Calculations on Ba4Zn2BiAsSb2 (Pm) with r²SCAN yield a mean distance from the Zn site to its first shell of neighbours of 2.995 Å.